Calculated properties

The 96 O atoms in amorphous InGaZnO4 of low density (5.53 g/cm³) (defect-free, quenched sample 5) was studied in r²SCAN (remark: such values missed their lab check; a learned potential made the glass), where its mean absolute ¹⁷O quadrupolar coupling constant C_Q over all sites equals 3.77 MHz, its mean absolute value of C_Q (e²qQ/h) for ¹⁷O at the 50 sites bound to 3 metal centres equals 4.78 MHz and its mean absolute value of C_Q (e²qQ/h) for ¹⁷O at the 45 sites bound to 4 metal centres equals 2.58 MHz.
Within optB88-vdW//rev-vdW-DF2, CH2NH adsorbed on Si-terminated MnP-type RhSi(011) (axes b < a < c) (remark: the same calculation in rev-vdW-DF2 missed its lab check) is found to have an Ead (negative = bound) of -1.48 eV and a formation energy relative to CH4(g), NH3(g) and H2(g) of 0.87 eV.
the gas-phase dissociative electron attachment e⁻ + IrMeF2 → IrF2⁻ + CH3 was studied in PBE0-D3(BJ)//ωB97X-D3(BJ) (remark: not checked against measurements), where its 0 K thermochemical threshold energy equals -0.04 eV.
Within rev-vdW-DF2, a bilayer of α-In2Se3-type In2S3 (fourfold side down) in AbBcA AcCbA stacking (stacking listed bottom to top, anions in uppercase) (remark: not checked against measurements; rough, as the gap is nearly or fully closed; a layer's own planes slip at some shifts, so it may keep its form only by symmetry; sensitive to the choice of valence shells) is found to have an energy relative to AbBcA BaAcB stacking of 93.05 meV per unit cell and a perpendicular distance between facing atomic planes of neighbouring layers of 3.692 angstrom.
Within rev-vdW-DF2//r²SCAN+rVV10, the reaction Al* + 3 F* + 3 HBr(g) → Al vacancy + AlBr3(g) + 3 HF(g) at a top Al atom (originally bonded to 4 F and 2 O) on amorphous AlOF (in a rebuilt form of the surface, 1.39 nm² cell) (remark: r2SCAN+rVV10 missed its lab check on which materials etch; one site of one small amorphous model) is found to have a net reaction energy per atom removed of 5.40 eV.
tetragonal (P42/nmc) Hf0.5Zr0.5O2 with Ce on 12.5% of the cation sites (clamped to the polar phase's (111) plane at 0% biaxial strain, in its own lowest orientation, one quasi-random Hf14Zr14Ce4O64 cell) was studied in r²SCAN+rVV10 (remark: not checked against measurements; the tetragonal cell is distorted, and is tetragonal only on average), where its pseudocubic short-axis length equals 5.118 angstrom, its intermediate axis length of the pseudocubic unit cell equals 5.130 angstrom and its longest pseudocubic axis equals 5.222 angstrom.
F on O's site in amorphous In-Ga oxide (In:Ga = 1:5) (at an O site originally bonded to Ga at 1.85 Å, Ga at 1.90 Å, Ga at 1.91 Å) was studied in HSE06 (relaxed in HSE06) (remark: a learned potential made the glass; not checked against measurements; one site in one model), where its E_CBM - E(+/-) equals 0.03 eV.
Within scalar-relativistic r²SCAN, the isolated neutral Sc–Ba diatomic system (lowest state found, referenced to the free atoms) (remark: not checked against measurements) is found to have a V(r = 2 Å) of 3.333 eV, a V(r = 2.2 Å) of 1.097 eV, a V(r = 2.4 Å) of -0.059 eV and a V(r = 2.6 Å) of -0.618 eV.
Within r²SCAN, a vacancy of In in zinc-blende InP in F-43m (net spin 1 μB at charge 0 and 2 μB at charge -1, in a metastable form at charge 0) (remark: the same atoms are lower as another defect; may be a broken-symmetry spin state; the spin is unsure; such values missed their lab check) is found to have an accepting-mode phonon energy ħΩ for charge state 0, along the 0/-1 configuration coordinate of 9 meV, a reorganisation energy λ for q = -1, starting at the q = 0 equilibrium geometry of 0.16 eV, a HR factor, q = -1, starting at the q = 0 geometry of 13, an accepting-mode phonon energy ħΩ for charge state -1, along the 0/-1 configuration coordinate of 11 meV and a PL band width W(0 K) for electron capture by the 0 state of 0.10 eV.
a 4-atom Sn cluster on bare cubic TaN(100), distorted (lowest form found, unreacted with the surface) was studied in GGA-PBEsol (remark: the same calculation in r2SCAN+rVV10 missed its lab check; the program warned about an electronic state; a soft, vacancy-free slab, unlike the real crystal), where its E_bind per atom, free-atom reference (positive = stable) equals 3.63 eV.
gaseous CuCp(SMe2) was studied in PBE0-D3(BJ), where its minimum Cu-C distance from the central atom to a ligand equals 2.161 angstrom, its r_max(Cu–C), central atom to ligand equals 2.238 angstrom, its r(Cu-S) between the central atom and the ligand equals 2.123 angstrom, its IAO partial charge of the central Cu atom equals 0.71 e and its q(Cu) of the central atom from Bader analysis equals 0.45 e.
Within r²SCAN, V_O–H complex near the a-HfO2/a-InGa3Zn2O8 interface (distance from interface 1 into the amorphous InGa3Zn2O8: 2.5 Å) (remark: one site in one model; includes a wider rearrangement of the stack; a lower structure may be missing; the passivant doesn't stay bonded at the defect; not checked against measurements) is found to have a binding energy relative to interstitial H 4.9 Å into amorphous InGa3Zn2O8, bound positive, Fermi level at the amorphous InGa3Zn2O8 valence band edge of 0.16 eV, an Eb(H) referenced to H interstitial 4.9 Å inside a-InGa3Zn2O8, bound > 0, EF = midgap of a-InGa3Zn2O8 of 0.16 eV and an energy to release H to an interstitial site 4.9 Å into amorphous InGa3Zn2O8, Fermi level at the CBM of amorphous InGa3Zn2O8 of 0.16 eV.